Computed values

1. AlLaNi [P6̄2m], (101̄0) face, no spin: r²SCAN electron work function 2.4 eV
2. Pb₃Pd₅Rb [P4/mmm], (001) face: r²SCAN electron work function 1.3 eV
3. As₃Pd₂Sr₃ [Cmcm], (010) face: r²SCAN electron work function 3.3 eV
4. MgO₂Ti [P6₃/mmc], (0001) face: r²SCAN electron work function 4.2 eV
5. AcGaGe [Imma], (112) face: r²SCAN electron work function 3.6 eV
6. Hf2Se [P-3m1], (0001) surface: r2SCAN+rVV10 electron work function 5.0 eV
7. AsPdSc [P4/nmm], (111) face: r2SCAN+rVV10 electron work function 4.2 eV
8. Ba₂Pt [Fm3̄m], (111) face: GGA-PBE electron work function 2.3 eV
9. RhZr [Pm3̄m], (111) face: r2SCAN+rVV10 electron work function 3.4 eV
10. CuGaPt₂ [P4/mmm], (111) face: r²SCAN electron work function 5.1 eV
11. Pd₂Si₂Y [I4/mmm], (103) face: r²SCAN electron work function 4.1 eV
12. Mo₉Re₃Y₂Zr₄ [P3̄m1], (0001) face: GGA-PBE electron work function 2.7 eV